Formula, Symmetry, System, measured, Method, Remark, B0 [GPa]
AlScZr2, Pmm2, -, -, DFT (PBEsol), -, 86
rhombohedral CsInCl₂, No. 166, -, -, DFT-LDA, -, 23
tetragonal Sc₃Rh₂Zn, No. 123, -, -, DFT (PBEsol), -, 120
cubic LiZnGe, No. 216, -, -, HSE06 hybrid DFT, -, 46
HfCoGe2, P4/nmm, -, -, PET-OMat-S (machine-learned potential), -, 131
rhombohedral ZnAlPS, No. 160, -, -, PET-OMat-S (machine-learned potential), -, 74
cubic InGa₂Sn, No. 225, -, -, HSE06 hybrid DFT, -, 49
trigonal Zn₂Cd₄SeTe₅, No. 156, -, -, PET-MAD-S 1.6 (machine-learned potential), -, 42
hexagonal RhCu₂, No. 189, -, -, MACE-MPA-0 (machine-learned potential), -, 156
tetragonal CdVPd₂, No. 123, -, -, PET-OMAD-S (machine-learned potential), -, 163
tetragonal ordered Mg₀.₄Zn₀.₆O, No. 119, -, -, PET-OMat-S+D3(BJ) (machine-learned potential), -, 129
rhombohedral Sn₃Te₅Se, No. 146, -, -, DFT-LDA, -, 54
CaAuPdGe2, I-4m2, -, -, PET-OMat-S (machine-learned potential), -, 77
monoclinic ordered BaYAgSTe₁.₅Se₀.₅, No. 8, -, -, DFT (PBEsol), -, 49
orthorhombic Ca₂Pd₂Sn, No. 71, -, -, DFT (PBEsol), -, 71
magnesite (MgCO3), R-3c, at 10 GPa, "MgCO3 (magnesite, R-3c) at ambient pressure: bulk modulus = 114 GPa", r2SCAN meta-GGA, -, 167
hexagonal BaRh₂Cu₃, No. 191, -, -, HSE06 hybrid DFT, -, 100
rhombohedral La₂Al₂Te, No. 166, -, -, HSE06 hybrid DFT, -, 61
monoclinic ordered ScTa₀.₅Nb₀.₅Se₄, No. 5, -, -, DFT (PBEsol), -, 72
orthorhombic LaCrSi₂, No. 63, -, -, DFT (PBEsol), not the ground state, 107
hexagonal Na₂AgCuSe₂, No. 187, -, -, HSE06 hybrid DFT, -, 36
Ca2Pt5AuAl4, Cmmm, -, -, DFT (PBEsol), -, 139
V4GaGeC2, P-6m2, -, -, HSE06 hybrid DFT, -, 208
rhombohedral RuCu₄, No. 166, -, -, MACE-MPA-0 (machine-learned potential), -, 154
monoclinic ordered Ba₂AsCl₀.₅Br₀.₅, No. 10, -, -, SevenNet-l3i5 (machine-learned potential), -, 29
ZrTiMoN3, P312, -, -, PET-OMat-S (machine-learned potential), -, 264
tetragonal LaTeF, No. 129, -, -, DFT (PBEsol), -, 76
tetragonal Nb₂Pt, No. 140, -, -, HSE12, -, 238
tetragonal LiCd₂AlO₄, No. 121, -, -, DFT (PBEsol), -, 92
monoclinic ordered Ba₀.₅Sr₁.₅Pd₂Ag, No. 5, -, -, PET-OMAD-S (machine-learned potential), -, 57
MgNbAl4, F-43m, -, -, MACE-MPA-0 (machine-learned potential), -, 108
rhombohedral Ga₃B₄P₇, No. 160, -, -, PET-OMat-S (machine-learned potential), -, 111